Within r2SCAN, Sr2Ni2In3 (space group C2/m) is found to have a Sr 4d PDOS at EF (states/eV/Sr atom) of 0.35, a Ni 3d PDOS at EF (states/eV/Ni atom) of 0.50, an In 5s PDOS at EF (states/eV/In atom) of 0.037 and an In 5p PDOS at EF (states/eV/In atom) of 0.39.
NiCrTiS4 (space group Imma) was studied in r2SCAN, where its Ni 3d PDOS at EF (states/eV/Ni atom) equals 0.29, its Cr 3d PDOS at EF (states/eV/Cr atom) equals 0.080, its Ti 3d PDOS at EF (states/eV/Ti atom) equals 0.20 and its S 3p PDOS at EF (states/eV/S atom) equals 0.044.
Ba14Rh3Ag6 (space group P3m1) was studied in r2SCAN, where its Ba 5d PDOS at EF (states/eV/Ba atom) equals 0.72, its Rh 4d PDOS at EF (states/eV/Rh atom) equals 0.14 and its Ag 4d PDOS at EF (states/eV/Ag atom) equals 0.016.
Within r2SCAN, tetragonal TaGe2 (space group #129) is found to have a Ta 5d PDOS at EF (states/eV/Ta atom) of 0.69, a Ge 4s PDOS at EF (states/eV/Ge atom) of 0.011 and a Ge 4p PDOS at EF (states/eV/Ge atom) of 0.14.
Within r2SCAN, trigonal GaInPd4La2 (space group #164) is found to have a Ga 4p PDOS at EF (states/eV/Ga atom) of 0.62.
Within r2SCAN+U, BaLa2TiO5 (space group Immm) is found to have a Ba 5d PDOS at EF (states/eV/Ba atom) of 0.079, a La 5d PDOS at EF (states/eV/La atom) of 0.046, a La 4f PDOS at EF (states/eV/La atom) of 0.013, a Ti 3d PDOS at EF (states/eV/Ti atom) of 0.030 and an O 2p PDOS at EF (states/eV/O atom) of 0.004.
trigonal RhInSbO6 (space group #163) was studied in r2SCAN, where its In 5s PDOS at EF (states/eV/In atom) equals 0.012, its In 5p PDOS at EF (states/eV/In atom) equals 0.012, its Rh 4d PDOS at EF (states/eV/Rh atom) equals 1.51, its Sb 5s PDOS at EF (states/eV/Sb atom) equals 0.016, its Sb 5p PDOS at EF (states/eV/Sb atom) equals 0.021 and its O 2p PDOS at EF (states/eV/O atom) equals 0.21.
Within r2SCAN, tetragonal GaPt7Ca2Si3 (space group #119) is found to have a Ca 3d PDOS at EF (states/eV/Ca atom) of 0.15, a Pt 5d PDOS at EF (states/eV/Pt atom) of 0.15, a Ga 4s PDOS at EF (states/eV/Ga atom) of 0.021, a Ga 4p PDOS at EF (states/eV/Ga atom) of 0.14 and a Si 3p PDOS at EF (states/eV/Si atom) of 0.33.
Within r2SCAN, orthorhombic Pd4Ba3P4 (space group #47) is found to have a Ba 5d PDOS at EF (states/eV/Ba atom) of 0.22, a Pd 4d PDOS at EF (states/eV/Pd atom) of 0.17 and a P 3p PDOS at EF (states/eV/P atom) of 0.38.
Within r2SCAN, trigonal Zn2Ag2CaSr (space group #164) is found to have a Sr 4d PDOS at EF (states/eV/Sr atom) of 0.69, a Ca 3d PDOS at EF (states/eV/Ca atom) of 0.51, an Ag 4d PDOS at EF (states/eV/Ag atom) of 0.028 and a Zn 3d PDOS at EF (states/eV/Zn atom) of 0.004.
hexagonal Sn3Zn6Y2 (space group #189) was studied in r2SCAN, where its Y 4d PDOS at EF (states/eV/Y atom) equals 0.49, its Zn 3d PDOS at EF (states/eV/Zn atom) equals 0.005, its Sn 5s PDOS at EF (states/eV/Sn atom) equals 0.014 and its Sn 5p PDOS at EF (states/eV/Sn atom) equals 0.14.
orthorhombic Pt5RhMn2 (space group #55) was studied in r2SCAN, where its Mn 3d PDOS at EF (states/eV/Mn atom) equals 0.24, its Rh 4d PDOS at EF (states/eV/Rh atom) equals 1.19 and its Pt 5d PDOS at EF (states/eV/Pt atom) equals 0.65.
rhombohedral Au12Cu6Pd (space group #148) was studied in r2SCAN, where its Pd 4d PDOS at EF (states/eV/Pd atom) equals 0.39, its Cu 3d PDOS at EF (states/eV/Cu atom) equals 0.096 and its Au 5d PDOS at EF (states/eV/Au atom) equals 0.087.
cubic ZnNd (space group #221) was studied in r2SCAN, where its Nd 5d PDOS at EF (states/eV/Nd atom) equals 1.70 and its Zn 3d PDOS at EF (states/eV/Zn atom) equals 0.021.
Within r2SCAN, tetragonal AuPtBaAs2 (space group #129) is found to have a Ba 5d PDOS at EF (states/eV/Ba atom) of 0.15, a Pt 5d PDOS at EF (states/eV/Pt atom) of 0.26, an Au 5d PDOS at EF (states/eV/Au atom) of 0.10, an As 4s PDOS at EF (states/eV/As atom) of 0.025 and an As 4p PDOS at EF (states/eV/As atom) of 0.34.
Within r2SCAN, tetragonal Ga3Co4Cr (space group #123) is found to have a Cr 3d PDOS at EF (states/eV/Cr atom) of 1.22, a Co 3d PDOS at EF (states/eV/Co atom) of 0.41, a Ga 4s PDOS at EF (states/eV/Ga atom) of 0.011 and a Ga 4p PDOS at EF (states/eV/Ga atom) of 0.13.
orthorhombic ZnAu2La6 (space group #71) was studied in r2SCAN, where its La 5d PDOS at EF (states/eV/La atom) equals 1.34, its La 4f PDOS at EF (states/eV/La atom) equals 0.15, its Au 5d PDOS at EF (states/eV/Au atom) equals 0.091 and its Zn 3d PDOS at EF (states/eV/Zn atom) equals 0.019.
Ni5AuGa4 (space group P4/mmm) was studied in r2SCAN, where its Ni 3d PDOS at EF (states/eV/Ni atom) equals 0.57, its Au 5d PDOS at EF (states/eV/Au atom) equals 0.11, its Ga 4s PDOS at EF (states/eV/Ga atom) equals 0.046 and its Ga 4p PDOS at EF (states/eV/Ga atom) equals 0.25.
Within r2SCAN, VNi4Ga3 (space group P4/mmm) is found to have a V 3d PDOS at EF (states/eV/V atom) of 1.07, a Ni 3d PDOS at EF (states/eV/Ni atom) of 0.54, a Ga 4s PDOS at EF (states/eV/Ga atom) of 0.037 and a Ga 4p PDOS at EF (states/eV/Ga atom) of 0.21.
BaCa2Si6 (space group Immm) was studied in r2SCAN, where its Ba 5d PDOS at EF (states/eV/Ba atom) equals 0.11, its Ca 3d PDOS at EF (states/eV/Ca atom) equals 0.13 and its Si 3p PDOS at EF (states/eV/Si atom) equals 0.13.
tetragonal ZnRhMg6 (space group #139) was studied in r2SCAN, where its Rh 4d PDOS at EF (states/eV/Rh atom) equals 0.37 and its Zn 3d PDOS at EF (states/eV/Zn atom) equals 0.004.
triclinic Ag2Rh2Ba7 (space group #2) was studied in r2SCAN, where its Ba 5d PDOS at EF (states/eV/Ba atom) equals 0.60, its Rh 4d PDOS at EF (states/eV/Rh atom) equals 0.14 and its Ag 4d PDOS at EF (states/eV/Ag atom) equals 0.018.
tetragonal Mg4Y3La (space group #123) was studied in r2SCAN, where its La 5d PDOS at EF (states/eV/La atom) equals 1.36, its La 4f PDOS at EF (states/eV/La atom) equals 0.13 and its Y 4d PDOS at EF (states/eV/Y atom) equals 1.27.
rhombohedral AlPdSr2O6 (space group #166) was studied in r2SCAN, where its Sr 4d PDOS at EF (states/eV/Sr atom) equals 0.027, its Pd 4d PDOS at EF (states/eV/Pd atom) equals 0.33, its Al 3p PDOS at EF (states/eV/Al atom) equals 0.002 and its O 2p PDOS at EF (states/eV/O atom) equals 0.28.